At the r²SCAN level, the (10-1) surface of YCu2ScS4 (P21/m) shows an E_surf of 0.54 J/m².